Simulation summary

With r2SCAN meta-GGA, we obtain for interstitial Ag in 4H-SiC (P63mc) a d_min(Ag–C), q = +2 of 1.94 Å and a d_min(Ag–C), q = +1 of 1.95 Å.
With r2SCAN meta-GGA, we obtain for an Agᵢ center in C (Fd-3m) a d_min(Ag–C), q = +1 of 1.76 Å, a d_min(Ag–C), q = 0 of 1.81 Å and a d_min(Ag–C), q = -1 of 1.80 Å.